Relaxed structures from a DFT study of a free-standing (001) film of 5 cation layers cut from antipolar orthorhombic (Pbca) Hf0.5Zr0.5O2; indexed on a 10.0 × 5.2 × 5.1 Å cell, Hf and Zr in alternate planes, bare

They can include metastable forms, forms that only their symmetry keeps from distorting, and reference structures, such as a clean host or a free molecule. Many lattices were held, and may come from another functional. Learned potentials proposed many of the starting structures, and made any amorphous part.

A film (10 Hf, 40 O and 10 Zr atoms), relaxed in r2SCAN+rVV10:
60
Lattice="5.238 0 0 0 10.0239 0 0 0 26.7" pbc="T T F"
O 1.455 4.244 7.023
O 4.323 6.465 7.015
O 4.444 9.313 7.073
O 4.09 2.186 7.22
Zr 3.396 7.873 7.964
Zr 2.685 3.156 8.133
Hf 0.331 5.405 8.09
Hf 4.878 0.733 8.334
O 1.745 6.734 8.643
O 1.468 1.655 8.712
O 3.995 4.468 9.165
O 3.593 9.437 9.446
O 0.93 9.48 9.597
O 1.348 4.343 9.709
O 4.136 6.996 9.733
O 3.86 1.973 9.885
Hf 2.304 0.658 10.521
Hf 2.517 5.827 10.497
Zr 5.016 3.465 10.868
Zr 4.989 8.519 10.917
O 1.181 7.025 11.389
O 1.1 2.01 11.459
O 3.928 5.007 11.801
O 3.861 0.011 11.941
O 1.334 4.637 12.25
O 1.286 9.62 12.181
O 4.126 2.632 12.631
O 4.09 7.566 12.598
Hf 0.183 1.104 13.173
Hf 0.216 6.102 13.162
Zr 2.822 3.899 13.535
Zr 2.796 8.893 13.533
O 1.422 2.446 14.14
O 1.488 7.37 14.091
O 3.957 5.382 14.443
O 3.898 0.416 14.511
O 1.238 10.015 14.747
O 1.306 5.025 14.882
O 3.763 2.98 15.339
O 3.688 8.004 15.28
Hf 2.37 1.472 15.78
Hf 2.393 6.53 15.838
Zr 5.134 4.178 16.183
Zr 4.925 9.352 16.197
O 1.251 7.999 16.82
O 1.534 2.993 16.958
O 3.979 5.694 16.995
O 3.561 0.549 17.11
O 1.007 0.584 17.244
O 1.393 5.532 17.514
O 4.39 3.263 18.096
O 4.151 8.385 18.051
Zr 2.275 9.269 18.44
Hf 0.103 6.846 18.514
Hf 0.786 2.147 18.678
Zr 2.976 4.621 18.678
O 1.526 7.746 19.479
O 1.749 0.681 19.653
O 1.716 3.523 19.684
O 4.165 5.773 19.685
